Simulation summary

- bare Co(0001) slab, surface Co atom (bonded to 9 Co, and to 2 C of the adsorbate; 0.2 Å above the adsorbate-free surface's top heavy atom) beside intact adsorbed acetylacetone (enol), surface coverage 1.19 nm⁻²: RPBE ΔSCF on r²SCAN+rVV10 geometries (remark: its lab check passed, but had no case like this; its calibration, in a metal, may not carry over; about the mean of a spin-split line) Co 2p3/2 core-level binding energy relative to EF (calibrated against one experimental peak) 778.23 eV
- clean Si-Co-Si trilayer-terminated CoSi2(111), surface Co atom (bonded to 6 Si, and to O and Mo of the adsorbate; 0.5 Å below the adsorbate-free surface's top heavy atom; one of 2 alike) beside intact adsorbed MoO2Cl2, surface coverage 0.91 nm⁻²: RPBE ΔSCF on r²SCAN+rVV10 geometries (remark: its lab check passed, but had no case like this; partly dissociated, with a bond stretched by over 18%; its calibration, in a metal, may not carry over) Co 2p3/2 core-level binding energy relative to EF (calibrated against one experimental peak) 778.53 eV